Computed values

* lutetium tellurate (Lu2TeO6) (P4_2/mnm): HSE06 volume 13.1 Å3/atom
* cryolite-type sodium yttrium chloride: r²SCAN calculated minimum direct band gap 5.79 eV
* MnPdAs (P-62m): r²SCAN rms electron velocity at the Fermi level 5.00 10⁵ m/s, difference in squared plasma frequency (majority spin minus minority spin) 8.7 eV²
* PbAcSnF7 (R3m): r²SCAN+rVV10 volume 15.4 Å3/atom
* Li2ZnTeSe (R3m): r²SCAN magnetization M 0.00 μB per atom
* SrZn2P2 (P-3m1): r²SCAN mean sound velocity (Debye average) 3.54 km/s, fastest elastic wave speed in any crystal direction 5.74 km/s, speed of the slowest acoustic mode in its slowest direction 2.79 km/s, polycrystalline specific acoustic impedance ρv_L 24.6 MRayl, amorphous limit of the lattice thermal conductivity at room temperature from the Cahill model 0.80 W/mK
* Ca3Al2Si4 (P-3m1): r²SCAN volume 21.7 Å3/atom
* LiZrOsSn (F-43m): r²SCAN magnetization M 0.00 μB per atom
* CaAuAsO4 (Cmcm): r²SCAN calculated band gap Eg 1.33 eV
* TiWTc2 (I4/mmm): r²SCAN volume 14.9 Å3/atom
* RbBr3 (P21/c): r²SCAN+rVV10 formation energy per atom -1.04 eV atom⁻¹ [observed: RbBr3 (Pnma): formation enthalpy = -100 kcal/mol (298 K)]
* lithium fluoride (LiF) (R3m): r²SCAN calculated density 2.31 g/cm³, cohesion energy 4.36 eV atom⁻¹ [observed: LiF (Fm-3m): density = 2.64 g/cm³ (single crystal, 295.4 K), cohesive energy = 849 kJ/mol (298 K, enthalpy of atomization at 25 C)]
* Cs2Ca(SeO3)2 (R-3m): r²SCAN+rVV10 calculated density 4.50 g/cm³, energy above the convex hull of competing phases -23 meV/atom, cohesion energy 4.26 eV atom⁻¹
* trilead diarsenate (Pb3(AsO4)2) (R-3m): r²SCAN+rVV10 wavenumber of the lowest optical phonon at the Γ point -71 cm⁻¹, maximum zone-center phonon frequency with LO-TO splitting 894 cm⁻¹
* ordered Na0.25Li0.75I (P3m1): r²SCAN+rVV10 (remark: without LO-TO splitting) highest optical phonon frequency at Γ 352 cm⁻¹
* LiMg2In2 (Immm): r²SCAN calculated density 4.39 g/cm³, energy above the convex hull of competing phases 19 meV/atom, cohesion energy 2.17 eV atom⁻¹, density of states at the Fermi level 0.29 per eV per atom
* dilithium tetrachlorozincate (Li2ZnCl4) (I-42m): r²SCAN+rVV10 hydrostatic piezoelectric charge coefficient 0.0 pC/N, maximum shear piezoelectric coefficient 23.8 pC/N, maximum thickness-shear electromechanical coupling coefficient k² 8.8 %
* LiBeN (P2_1/c): r²SCAN+rVV10 magnetization M 0.00 μB per atom
* RhSi (Pm-3m), wavelength: 633, thickness: 10: PBEsol minimum ħω_p over polarizations 6.90 eV, R at 633 nm 50 %, quasi-static Q_LSPR (−ε1/ε2) at 633 nm 0.25, lightness index L* 72, a* 3, b* 5
* Li9MgB9 (P-6m2): phonons alone in r²SCAN, at 300 K electron λ_mfp (300 K, r2SCAN) 17.7 nm
* Sc2InH2 (I4/mmm): r²SCAN magnetization M 0.00 μB per atom
* TlInCl2 (Pmmn): r²SCAN+rVV10 conduction-band density of states effective mass 0.66 m_e, smallest principal value of the conduction-band effective mass tensor 0.32 m_e, electron effective mass in the heaviest direction 0.43 m_e, splitting between the lowest and next conduction bands at the conduction band minimum 0.50 eV, hole density-of-states effective mass 0.93 m_e, mh* along the lightest direction 0.26 m_e
* NaLiNiH4 (Pmmm): PBEsol, harmonic lowest zone-centre optic phonon wavenumber calculated with PBEsol (negative when imaginary) 132 cm⁻¹, PBEsol wavenumber of the highest mode at q = 0 with no LO-TO correction 1857 cm⁻¹, PBEsol frequency of the softest cell-doubling mode (negative values denote imaginary modes) 41 cm⁻¹, most negative phonon frequency (PBEsol, 0 if no imaginary modes) 0 cm⁻¹, maximum phonon frequency (PBEsol) 1882 cm⁻¹, centroid of the PBEsol phonon density of states 695 cm⁻¹
* CaZnGa (P-6m2): r²SCAN width of the photon-energy range with indefinite permittivity 0.00 eV, C* (CIE L*C*h) 16, lightness index L* 83, a* 3, b* 16, minimum ħω_p over polarizations 4.29 eV